Computed values

The (112̄0) face of V₂IrC in #160 (7.1 Å slab) was studied in HSEsol, where its computed band gap equals 0.0 eV.

Within GFN1-xTB (tight binding), ordered NbSe₁.₇₅S₀.₂₅ in #156 (remark: doubtful: it relaxed to a cell whose proportions differ from the given one's by over 8%) is found to have a volume per atom of 17 Å³/atom.

Within mBEEF, P on the C site (next to 6 W) in Hf₂W₂C₃Si in #194 (P doping level: 5.56%) is found to have a mean density of states in a window of roughly ±0.4 eV centred on EF of 0.360 states/eV per atom.

Within hybrid DFT (HSE06), NpCuPO in #129 is found to have a computed band gap of 0.0 eV.

Cd₆MgZnS₆Se₂ in #42 was studied in DFT-PBEsol, where its formation enthalpy equals -0.7 eV per atom.

Cd on the vanadium site in rutile vanadium dioxide (1/8 substitution) was studied in DFT-PBEsol, where its mean density of states in a window of roughly ±0.4 eV centred on EF equals 0.449 states/eV per atom, its spin polarisation of the electronic states near the Fermi level equals 62.71 %, its total spin moment per cell equals 4.997 Bohr magnetons and its maximum local spin moment equals 0.970 Bohr magnetons.

Within DFT-PBEsol, the (010) face of Sc₂InAl₂N₅ in #44 (4.4 Å slab) is found to have a CBM depth below vacuum of 2.5 eV.

The (100) face of Y₄CoAg in #15 (8.1 Å slab) was studied in MACE-MPA-0 (machine-learned potential) (remark: doubtful: the cells may differ in a second way, such as a distortion that only some of them made, so their differences needn't come from the stated change), where its surface energy σ equals 0.8 J/m^2.

The (101̄0) face of cadmium cyanamide in #166 (6.1 Å slab) was studied in DFT (r2SCAN), where its ⟨dNN⟩ equals 1.451 Å, its vertical distance between the film's topmost and bottommost nuclei equals 7.089 Å and its shortest interatomic distance d_min equals 1.211 Å.

Within r2SCAN-L, Ru3Ir in Pmmn is found to have a formation enthalpy of -0.1 eV per atom.

Cu substituting for Cr (12-fold site) in Cr in Pm-3n (1 in 32) was studied in r2SCAN+rVV10, where its substitutional energy equals 0.7 eV.

The (100) face of SrAg₂SbAs in #129 (11.5 Å slab) was studied in hybrid DFT (HSE06), where its E_vac − EF equals 4.3 eV.

CoSeS in #198 was studied in DFT (LDA), where its mean density of states in a window of roughly ±0.4 eV centred on EF equals 0.748 states/eV per atom.

P on the As site in Tl₂CuAsO₄ in #4 (1/4 substitution) was studied in DFT (r2SCAN), where its substitutional energy equals -3.9 eV.

Within r2SCAN+rVV10, Se substituting for N (site 3 of 3) in Y2C3N6 in C2/m (1 in 18) is found to have a total spin moment per cell of 1 Bohr magnetons and a maximum local spin moment of 0.126 Bohr magnetons.

Within DFT-PBEsol, the (001) face of UPt in #63 (4.0 Å slab) is found to have a ⟨dNN⟩ of 2.591 Å, a vertical distance between the film's topmost and bottommost nuclei of 1.884 Å and a shortest interatomic distance d_min of 2.591 Å.

Within DFT (r2SCAN), neutral interstitial C in YCu₃O₄ in #223 (32 atoms/cell) is found to have a maximum atomic displacement in the host lattice of 1.113 Å.

Within DFT (LDA), vanadium on the Ti site in Heusler TiCu₂Al (V doping level: 25%) is found to have a mean density of states in a window of roughly ±0.4 eV centred on EF of 0.602 states/eV per atom, a spin polarisation of the electronic states near the Fermi level of 10.98 % and a maximum local spin moment of 0.446 Bohr magnetons.

PuB₂C in #166 was studied in DFT-PBEsol, where its mean density of states in a window of roughly ±0.4 eV centred on EF equals 1.299 states/eV per atom, its spin polarisation of the electronic states near the Fermi level equals 80.47 % and its maximum local spin moment equals 4.264 Bohr magnetons.

Within DFT (r2SCAN), the (110) surface of TlPbBr3 in Cmcm (12.4 Å film) is found to have a surface energy σ of 0.2 J/m^2.

Within DFT (r2SCAN), ordered Hf₀.₂₅Zr₁.₇₅S in #164 (intermediate pair) is found to have a d_min(Hf–Hf) of 4.654 Å.

The (112̄0) face of LaCrAs₂ in #166 (8.0 Å slab) was studied in r2SCAN+rVV10, where its surface energy σ equals 1.3 J/m^2.

Within hybrid DFT (HSE06), a neutral Cr vacancy in MgMnCr₄Se₈ in #216 (28 atoms/cell) is found to have a computed largest spacing between adjacent energy levels near the Fermi level of 0.276 eV, a computed electronic gap between occupied and empty levels of 0.000 eV, a total spin moment per cell of 28 Bohr magnetons and a maximum local spin moment of 4.404 Bohr magnetons.

The (110) surface of Mn3FeNi2 in P4/mmm (4.0 Å film) was studied in DFT-PBEsol, where its surface energy σ equals 2.4 J/m^2.

A neutral native S interstitial in Sc₃SiS₂ in #71 (30-atom supercell, referenced to the pure elements) was studied in WC (remark: doubtful: it includes the strain energy of another functional's geometry), where its energy of formation equals 0.9 eV.

Li2OsCl6 in R-3 was studied in OFR2, where its mean density of states in a window of roughly ±0.4 eV centred on EF equals 0.429 states/eV per atom, its spin polarisation of the electronic states near the Fermi level equals -92.88 % and its maximum local spin moment equals 1.422 Bohr magnetons.

Within DFT (LDA), the (001) face of TiAl₂ in #59 (8.4 Å slab) (remark: doubtful: it includes the strain energy of another functional's geometry) is found to have a surface energy σ of 1.7 J/m^2.

Within DFT (r2SCAN), the (010) face of ordered Sc₂S₂.₅Se₀.₅ in #12 (5.5 Å slab) is found to have a surface energy σ of 0.9 J/m^2.

The (110) face of PtAgCu₂ in #123 (3.9 Å slab) was studied in EV93 (remark: doubtful), where its mean density of states in a window of roughly ±0.2 eV centred on EF equals 0.423 states/eV per atom.

CsKRb₂Ca₄As₄ in #107 was studied in DFT-PBEsol, where its low-frequency dielectric constant equals 13.

Within MS-PBEl, C on the N site in Li₂UN₂ in #164 (1/18 substitution) is found to have a mean density of states in a window of roughly ±0.4 eV centred on EF of 0.767 states/eV per atom, a spin polarisation of the electronic states near the Fermi level of 76.76 %, a total spin moment per cell of 16.99 Bohr magnetons and a maximum local spin moment of 1.865 Bohr magnetons.

Within DFT (LDA), a (101)-oriented slab of CuInSn (approx. thickness: 11 Å, orientation: {111} (parent cubic basis)) is found to have a computed band gap of 0.0 eV.